r2SCAN+U gives SrCoRuO$_{5}$ (#15) a saturation magnetisation μ_0M_s of 0.11 T.
r²SCAN predicts that Hf$_{2}$PtP$_{2}$ (#194) has an electric field gradient V$_{zz}$ at Hf of -1.54 ×10²¹ V/m², an asymmetry parameter of the electric field gradient at Hf of 0.00, an unsigned quadrupole coupling constant (QCC) of Hf of 126 MHz and a highest zero-field quadrupole resonance frequency of the Hf nuclei of 26.9 MHz.
r²SCAN gives MgHf3 (I4/mmm) an absorption cross section per unit volume of a small sphere in water from 400 to 700 nm of 16 μm²/μm³ and an absorption cross section per unit volume of a small sphere in water from 700 to 1350 nm of 4.3 μm²/μm³.
r²SCAN gives ScNi$_{2}$Ge$_{2}$Si (#139) a NN Ni–Si separation of 2.22 angstrom, a NN Ni–Ge separation of 2.29 angstrom and a NN Sc–Si separation of 2.94 angstrom.
r²SCAN gives NaPtO$_{3}$ (#148) a calculated energy gap for the semiconducting spin direction of 2.42 eV.
r²SCAN predicts that Ti$_{4}$NbN$_{2}$ (#166) has an average QTAIM charge of Ti of 1.14 e, an average QTAIM charge of Nb of -0.73 e and an average QTAIM charge of N of -1.92 e.
r²SCAN gives PbBi$_{2}$Ta$_{2}$O$_{9}$ (#63) an energy offset between the first and second valence bands of 0.00 eV.
HSE predicts that Fe$_{13}$Ti$_{7}$O$_{30}$ (#1) has a calculated electronic band gap of 1.22 eV.
r2SCAN + spin-orbit coupling gives C$_{28}$H$_{20}$N$_{6}$ (#2) a spin-splitting energy ΔE (VB) of 0.00 meV, a valence-band spin-splitting coefficient α of 0.00 eV Å, a CB spin splitting of 0.00 meV and a conduction-band spin-splitting coefficient α of 0.00 eV Å.
r2SCAN+U predicts that Mn$_{3}$(P$_{2}$O$_{7}$)$_{2}$ (#2) has a Mn 3d electron count per atom (filled states) of 5.0, a Mn 3d-band center vs. VBM (occupied states) of -3.45 eV, a P 3p electron count per atom (filled states) of 1.1, a P 3p-band center vs. VBM (occupied states) of -6.39 eV, an O 2p electron count per atom (filled states) of 5.0 and an O 2p-band center vs. VBM (occupied states) of -4.03 eV.
r²SCAN gives La$_{2}$Co$_{2}$SnGeC (#8) (remark: metallic, and in good metals electrons carry most of the heat) a bulk/shear modulus ratio of 2.75, a longitudinal speed of sound of 4.17 km s⁻¹, a transverse acoustic velocity of 2.06 km s⁻¹, an average sound speed v$_{avg}$ of 2.32 km s⁻¹, a Debye temperature of 256 K and a glass limit of κ$_{lat}$ of 0.64 W m-1 K-1.
r2SCAN+rVV10 gives C$_{6}$H$_{8}$BaN$_{6}$O$_{8}$ (#2) an elastic shear modulus of 10.8 GPa, a modulus of elasticity in tension of 29.0 GPa, a Poisson's ratio of 0.35, a density ρ of 2.58 g/cm³, a bulk modulus (K) of 24.0 GPa and a universal anisotropy index (5G_V/G$_{R}$ + K$_{V}$/K$_{R}$ − 6) of 20.
r2SCAN+rVV10 gives Rb$_{7}$Th$_{2}$P$_{6}$Se$_{21}$ (#2) a volume per atom of 30.5 A^3/atom.
r²SCAN predicts that Mn2FeGa (Imm2) has a volume per atom of 13.0 A^3/atom.
r2SCAN+U predicts that Mn$_{2}$PaO$_{6}$ (#139) has a calculated electronic band gap of 0.00 eV.
r2SCAN+rVV10 predicts that SrAg2(CO3)2 (P-3) has an energy offset between the first and second valence bands of 0.00 eV.
r²SCAN predicts that Y$_{3}$RhZn$_{8}$ (#160) has an unscreened Drude plasma frequency ħω_p of 2.80 eV, a lowest principal unscreened plasma frequency of 1.91 eV, a lowest bulk plasmon energy of 13.63 eV, a Q$_{LSP}$ (−ε′/ε″) at 633 nm of 0.05, an opaque-surface solar absorptance α$_{sol}$ of 41 % and a luminous transmittance of a 10 nm thick film of 24 %.
r²SCAN predicts that Ba2AgZn6Al (C2/m) has an elastic constant C$_{44}$ of 38.5 GPa, an elastic constant C$_{55}$ of 22.4 GPa, an elastic constant C$_{66}$ of 33.4 GPa, an elastic constant C$_{15}$ of 7.6 GPa, an elastic constant C$_{25}$ of -7.8 GPa and an elastic constant C$_{35}$ of 13.7 GPa.
r2SCAN+rVV10 gives AuNpCl6 (P-1) a modulus of the Np atomic spin moment with SO coupling of 2.00 μB.
r²SCAN predicts that NaZn$_{2}$(HPO$_{4}$)(PO$_{4}$) (#2) has an n-type DOS effective mass of 0.51 m0, an effective DOS N$_{c}$ (T = 300 K) of 9.2e+18 cm^-3, an energy difference between the first and second conduction bands of 1.77 eV, an effective mass (holes) of 7.4 m0, an effective hole mass for density of states calculations of 9.9 m0 and a hole effective density of states (Nv) at 300 K of 7.8e+20 cm^-3.
r2SCAN+U predicts that CsCeZn$_{2}$Br$_{8}$ (#148) has a magnetic moment at the Ce site of 1.01 μB.
r2SCAN+U predicts that MnCrGeF$_{6}$ (#9) has a Mn 3d electron count per atom (filled states) of 5.1, a Mn 3d-band center vs. VBM (occupied states) of -2.96 eV, a Cr 3d electron count per atom (filled states) of 4.3, a Cr 3d-band center vs. VBM (occupied states) of -0.99 eV, a Ge 4s electron count per atom (filled states) of 1.7 and a Ge 4s-band center vs. VBM (occupied states) of -5.09 eV.
r2SCAN+rVV10 gives C$_{6}$H$_{10}$ClN$_{3}$ (#15) an electron effective mass m* of 9.80 m0.
r²SCAN gives Ag4F3 (Amm2) a L* value of 51, a CIELAB red-green coordinate a* of 14, a yellowness (b*) of 2 and a chroma C* of 14.
r²SCAN gives BaAg$_{6}$Se$_{4}$ (#187) an Ag 4d electron count per atom (filled states) of 9.9, an occupied Ag 4d band center relative to the Fermi level of -3.87 eV, a Ba 5p electron count per atom (filled states) of 6.0, an occupied Ba 5p band center relative to the Fermi level of -13.01 eV, a Se 4p electron count per atom (filled states) of 5.0 and an occupied Se 4p band center relative to the Fermi level of -2.74 eV.
r²SCAN gives CdZnS$_{2}$ (#8) a ΔH$_{f}$ of -0.88 eV/atom.
r²SCAN gives La$_{2}$Ru$_{2}$Ir$_{3}$B$_{4}$ (#69) a real part of the dielectric function at 633 nm of 9.1 and an imaginary part of the relative permittivity at 633 nm of 18.
r2SCAN+rVV10 gives Rb$_{3}$NaCe$_{2}$Se$_{6}$ (#12) a b-axis hole effective mass of 2.2 m0, an effective mass of holes at 4° to the a-axis of 2.2 m0 and an effective mass of holes at 4° to the ab-plane normal of 11 m0.
r²SCAN predicts that AlTaO$_{4}$ (#14) has an elastic constant C$_{44}$ of 166 GPa, an elastic constant C$_{55}$ of 136 GPa, an elastic constant C$_{66}$ of 184 GPa, an elastic constant C$_{15}$ of 54.7 GPa, an elastic constant C$_{25}$ of -20.1 GPa and an elastic constant C$_{35}$ of 37.6 GPa.
r²SCAN gives monoclinic Nb₂FeRuAs₂ (No. 6) an electron effective mass m* of 0.33 m0.
r²SCAN predicts that YAlWO$_{6}$ (#163) has an electric field gradient V$_{zz}$ at W of 10.7 ×10²¹ V/m², an asymmetry parameter of the electric field gradient at W of 0.00, an electric field gradient V$_{zz}$ at O of -1.36 ×10²¹ V/m², an asymmetry parameter of the electric field gradient at O of 0.83, an unsigned quadrupole coupling constant (QCC) of O of 0.843 MHz and a highest zero-field quadrupole resonance frequency of the O nuclei of 0.229 MHz.
r²SCAN predicts that Sc2Ir3Si (P63/mmc) has a wavelength of the reflectance dip of 520 nm and a reflectivity at the dip of 49 %.